Calculated properties

| formula | symmetry | functional | theoretical density [g/cc] | ΔE vs. competing phases [meV atom⁻¹] | density of states at the Fermi level [per eV per atom] |
|---|---|---|---|---|---|
| orthorhombic Ga4Pt4Tb3 | Immm | r2SCAN meta-GGA | 12.26 | 3 | 0.51 |